Compound  Symmetry  Theory  Result
AgZrO(AsO4)  C2/c  r2SCAN shifted to the HSE06 gap  refractive index at 589 nm (perpendicular to the bc plane) 1.87; refractive index at 589 nm (along b) 1.91; refractive index at 589 nm (along c) 2.01
Li2PbTeO6  R3  r2SCAN shifted to the HSE06 gap  refractive index at 589 nm (across c) 2.22; refractive index at 589 nm (along c) 2.25
C20H16N2  P21  r2SCAN+rVV10 shifted to the HSE06 gap  refractive index at 589 nm (along b) 1.85; refractive index at 589 nm (at 4° from a) 1.94; refractive index at 589 nm (nearly perpendicular to the ab plane) 2.08
Ca2PoI2  P-3m1  r2SCAN shifted to the HSE06 gap with spin–orbit coupling  refractive index at 589 nm (across c) 2.38; refractive index at 589 nm (along c) 2.30
NaTl2AgF6 (sodium thallium silver fluoride)  R3  r2SCAN shifted to the HSE06 gap  refractive index at 589 nm (across c) 1.71; refractive index at 589 nm (along c) 1.73
LaYIn2Se4  P2/m  r2SCAN+rVV10 shifted to the HSE06 gap  refractive index at 589 nm (along b) 3.20; refractive index at 589 nm (along a) 3.21; refractive index at 589 nm (perpendicular to the ab plane) 3.50
K3CeV2O8  P-3m1  r2SCAN+U shifted to the HSE06 gap  refractive index at 589 nm (across c) 1.80; refractive index at 589 nm (along c) 1.87
BaCrWO6 (barium chromium tungsten oxide)  C2  r2SCAN+U shifted to the HSE06 gap  refractive index at 589 nm (at 16° from c) 2.01; refractive index at 589 nm (along b) 2.22; refractive index at 589 nm (at 18° from a) 2.31
Ru2O5 (ruthenium oxide)  C2/m  r2SCAN shifted to the HSE06 gap  refractive index at 589 nm (nearly perpendicular to the bc plane) 3.57; refractive index at 589 nm (along b) 4.17; refractive index at 589 nm (at 6° from c) 6.17
Tl2Se3  C2/c  r2SCAN+rVV10 shifted to the HSE06 gap  refractive index at 589 nm (along b) 3.92; refractive index at 589 nm (at 30° from c) 4.39; refractive index at 589 nm (at 50° from a) 6.71
Tl2ZrBr5F  I4mm  r2SCAN+rVV10 shifted to the HSE06 gap  refractive index at 589 nm (across c) 2.17; refractive index at 589 nm (along c) 2.14
KGaSe3 (potassium gallium selenide)  P1  r2SCAN+rVV10 shifted to the HSE06 gap  refractive index at 589 nm (at 37° from c) 2.23; refractive index at 589 nm (at 17° from b) 2.38; refractive index at 589 nm (at 31° from a) 2.55
MgInSb  Pnma  r2SCAN+rVV10 shifted to the HSE06 gap  refractive index at 589 nm (along a) 5.03; refractive index at 589 nm (along b) 4.16; refractive index at 589 nm (along c) 5.81
Cs2WCl2F4  C2/m  r2SCAN+U+rVV10 shifted to the HSE06 gap  refractive index at 589 nm (at 30° from c) 1.67; refractive index at 589 nm (along b) 1.69; refractive index at 589 nm (at 27° from a) 1.79
AlPoCl  Pnnm  r2SCAN+rVV10 shifted to the HSE06 gap  refractive index at 589 nm (along a) 2.48; refractive index at 589 nm (along b) 2.35; refractive index at 589 nm (along c) 2.75
RaRhF5 (radium rhodium fluoride)  Immm  r2SCAN shifted to the HSE06 gap  refractive index at 589 nm (along a) 1.73; refractive index at 589 nm (along b) 1.75; refractive index at 589 nm (along c) 1.67